DFT results

We ran ωB97M(2)//PBE0-D3(BJ) on the gas-phase reaction Cu(OiPr) → Cu(OH) + propene (remark: not checked against measurements) and found that its reaction enthalpy at 298 K is 61.8 kJ/mol.